Calculated properties

compound	case	theory	shortest Ni–O bond length, q = +4 [Å]	shortest Ni–O bond length, q = +3 [Å]	shortest Ni–O bond length, q = +2 [Å]	shortest Ni–O bond length, q = +1 [Å]	shortest Ni–O bond length, q = -1 [Å]	shortest Ni–O bond length, q = -2 [Å]
polar orthorhombic ZrO2	Ni interstitial (Ni_{i})	DD-RSH-CAM	1.83	1.81	1.93	1.94	1.98	1.96